Calculated properties

Compound	Space group	Case	Theory	Remark	Result
elementary step HCHO* → HCO* + H* on CH2CHCH2-covered Ir(111) with 2.9 preadsorbed CH2CHCH2 per nm²	-	1.03 nm² surface supercell	r2SCAN+rVV10//rev-vdW-DF2	the same calculation in rev-vdW-DF2 missed its lab check on clean surfaces' barriers; the saddle is mainly another motion than the bond's breaking; the clean surface's value is doubtful	change in transition-state energy from the clean surface, with both energies relative to the gas -0.09 eV
reaction 2 Ni(iPr-dad)2(g) + SiHCl3(g) + 13 H2(g) → Ni2Si(s) + 16 C2H4(g) + 3 HCl(g) + 8 NH3(g)	-	iPr-dad: 1,4-diisopropyl-1,4-diazabutadiene	ωB97M(2) with measured sublimation enthalpies and rev-vdW-DF2's formation energy of the solid	the same calculation in ωB97M-V missed its lab check	ΔrH(298 K) 5.88 eV
unbroken Si–O bond near the interface of nitrided SiO2 on (001) silicon	-	0.9 Å into the amorphous SiO2 from interface 1, total charge 0, reaction: among the atoms of Si-O + H2O, a step that breaks O-H and forms Si-O and O-H	HSE06 + transition-state theory with a kT/h prefactor	one path at one site in one model; a more direct path may be much lower; a higher saddle may be missing; not checked against measurements	base-10 logarithm of the reverse rate constant (s⁻¹) including zero-point energy at 125 °C 6.6; base-10 logarithm of the reverse rate constant (s⁻¹) including zero-point energy at 400 °C 9.4
As1 Ga1	-	B_Ga–Vac_Ga, charge -1, spin 1, about Cs symmetry, nucleus: As with 4 Ga at 2.45 to 2.48 Å, 7.9 Å from the atom with the most spin, mean of 2 alike	PBEsol on HSE06 geometries	the isotropic part lacks core polarization; in a test radical the isotropic part was over 25% off the all-electron value	⁷⁵As isotropic hyperfine coupling constant a_iso 7.68 MHz; ⁷⁵As anisotropic HFCC (A∥ − A_iso)/2 7.71 MHz
C1 N4 Si2	Aea2	point defect Sb_C	r2SCAN with HSE06 band edges	this method missed its lab check	most positive stable charge 1 e
uncharged aqueous species [Cd(CH2N5)(OH)(H2O)4]	-	distorted octahedral, singlet, ligand bound by 1 ring N; ligand, in any protonation state: 5-aminotetrazolate	B3LYP-D4/C-PCM with no outer waters	-	bond distance d(O–H) for the H with the most positive atomic charge 0.971 Å; zero-point energy 421.0 kJ mol⁻¹; coordination number of Cd 6
anatase TiO2(101) without adsorbates	-	reaction Ti(acnac)* + Hacnac(g) → Ti(acnac)2* + H* (on O) (acnac = 4-iminopent-2-en-2-olate) at a top Ti atom (originally bonded to 5 O), surface unit cell of 1.55 nm²	HSE06-D3(BJ)//r2SCAN+rVV10	not checked against measurements; a state may be metastable; crowded by its periodic images; the last uptake includes an O atom's return to its site	reaction energy of the ligand uptake step -0.40 eV
reaction TiCpCl3* → Ti(cyclo[CCHCHCHCH])Cl3* + H* on Si-terminated C54-TiSi2(111) precovered with 5.1 I per nm²	-	1.36 nm² surface supercell	rev-vdW-DF2	this method missed its lab check on clean surfaces' barriers; the barrier may be too high, as the path starts above the reactants' lowest state; the surface itself rearranges; the layer rearranges into a higher form than its reference, and a lower one may exist	forward activation barrier from the adsorbed reactant 1.61 eV; transition-state energy referenced to the vapor-phase reactant 1.03 eV; change in transition-state energy from the clean surface, with both energies relative to the gas 0.67 eV
amorphous mixed oxide of indium, gallium and zinc in the atomic proportions 1:4:1	-	O atom (bonded to 3 Ga and 1 Zn; 3.13 Å from the defect) at an O vacancy (charge 0; the missing O was bonded to 1 In, 2 Ga and 1 Zn; nearest metals Ga at 1.5 Å, Zn at 1.7 Å, Ga at 2.3 Å, In at 2.3 Å and Ga at 3.5 Å)	r2SCAN meta-GGA	not checked against measurements; a learned potential made the glass; with the core hole its sign may differ	initial-state O 1s core-level binding energy shift relative to the O average in the defect-free film 0.01 eV; initial-state contribution to the O 1s binding energy shift, referenced to the same atom with no defect present 0.16 eV
amorphous In-Zn oxide (In:Zn = 1:3)	-	O atom (bonded to 1 In and 3 Zn; 3.94 Å from the defect) at an O vacancy (charge 0; the missing O was bonded to 2 In and 2 Zn; nearest metals In at 1.5 Å, In at 2.0 Å, Zn at 2.5 Å, Zn at 2.9 Å and Zn at 3.0 Å)	HSE06 on r2SCAN geometries	such values missed their lab check; a learned potential made the glass; includes a lasting rearrangement of the glass	oxygen-17 quadrupolar coupling C_Q 3.74 MHz
Ga diffusion along the Σ7 (21-30)[0001] symmetric tilt grain boundary in hcp Ru	-	-	r2SCAN meta-GGA	this method missed its lab check; may depend on the cell's width	migration energy of the Ga–vacancy pair on Ru sites along [0001] 1.94 eV; barrier to gallium migration by an interstitial or interstitialcy mechanism along [0001] 1.05 eV; barrier to gallium migration by an interstitial or interstitialcy mechanism along [4-510] 3.31 eV
hydroxylated hexagonal La2O3(0001) with 10.0 × 10¹⁴ OH per cm²	-	band of the O-H stretch of weakly hydrogen-bonded OH bonded to three La (the higher in wavenumber of 2 such; one mode per cell) at the reacting site before the step O-HfCl3* + H2O → O-HfCl2(OH)* + HCl (earlier: HfCl4 binds at O-H and loses Cl as HCl), 1.2 nm² supercell	rev-vdW-DF2	one of several forms of this termination	average bond length for the stretching mode 0.977 Å